crystal	case	functional	remark	thermochemical reaction threshold ΔE(0 K) [eV]
gas-phase ion-pair formation e⁻ + Mo(PMe3) → Mo⁻ + PMe3⁺ + e⁻	-	B2GP-PLYP-D3(BJ)//ωB97X-D3(BJ)	not checked against measurements; a ground state's spin is unsure	7.65
the gas-phase dissociative ionization e⁻ + chd → C6H7 (SMILES [CH]1C=CC=CC1) + H⁺ + 2 e⁻	parent molecule: 1,3-cyclohexadiene	PBE0-D3(BJ)//ωB97X-D3(BJ)	-	16.60
the gas-phase dissociative ionization e⁻ + SiH2=NH → SiH2N⁺ (rearranged) + H + 2 e⁻	parent molecule: silanimine	CCSD(T)//ωB97X-D3(BJ)	not checked against measurements	11.74
gas-phase dissociative electron attachment e⁻ + AlCl2(OSiMe3) → AlCl(OSiMe3)⁻ + Cl	-	r2SCAN-D4//ωB97X-D3(BJ)	not checked against measurements	3.12
IrOCl2⁺ formation from gas-phase IrOCl3 (e⁻ + IrOCl3 → IrOCl2⁺ + Cl + 2e⁻)	-	PBE0-D3(BJ)//ωB97X-D3(BJ)	not checked against measurements	11.77
process IrS2(g) + e⁻ → IrS(g) + S⁺(g) + 2e⁻	-	CCSD(T)//ωB97X-D3(BJ)	not checked against measurements; some of this molecule's thresholds have a large triples correction	14.33
e + CH3CF=CH2 → H + CH2CFCH2+ + 2e (dissociative ionization, gas phase)	parent molecule: 2-fluoropropene	ωB97M-V//ωB97X-D3(BJ)	-	12.25
the gas-phase dissociative ionization e⁻ + GaH3(NH3) → GaH2(NH3)⁺ + H + 2 e⁻	-	B2GP-PLYP-D3(BJ)//ωB97X-D3(BJ)	not checked against measurements	9.01
SeO(OH)⁺ formation from gas-phase SeO2(OH) (e⁻ + SeO2(OH) → SeO(OH)⁺ + O + 2e⁻)	-	PBE0-D3(BJ)//ωB97X-D3(BJ)	not checked against measurements	11.65
gas-phase dissociative ionization e⁻ + MeNO2 → NO2⁺ + CH3 + 2 e⁻	parent molecule: nitromethane	B2GP-PLYP-D3(BJ)//ωB97X-D3(BJ)	this method's mean absolute error is over its lab check's limit	11.94
gas-phase ion-pair formation e⁻ + Ge(OEt)4 → Ge(OEt)3⁻ + OEt⁺ (rearranged) + e⁻	-	B2GP-PLYP-D3(BJ)//ωB97X-D3(BJ)	not checked against measurements	7.71
gas-phase dissociative electron attachment e⁻ + SnMe3Ph → SnMe2Ph⁻ + CH3	-	ωB97M-V//ωB97X-D3(BJ)	not checked against measurements	1.15
gas-phase dissociative ionization e⁻ + WOF4(NHMe2) → WOF3(NHMe2)⁺ + F + 2 e⁻	-	B2GP-PLYP-D3(BJ)//ωB97X-D3(BJ)	not checked against measurements	12.07
process SiFClBrI(g) + e⁻ → SiFClBr(g) + I⁺(g) + 2e⁻	-	B2GP-PLYP-D3(BJ)//ωB97X-D3(BJ)	not checked against measurements	13.39
electron-induced dipolar dissociation of gaseous TaCl2(NH2) into TaCl2⁺ and NH2⁻	-	r2SCAN-D4//ωB97X-D3(BJ)	not checked against measurements; a ground state's spin is unsure	11.55
gas-phase dissociative electron attachment e⁻ + W(iPr)Cl5 → WCl5⁻ + iPr	-	r2SCAN-D4//ωB97X-D3(BJ)	not checked against measurements	-2.35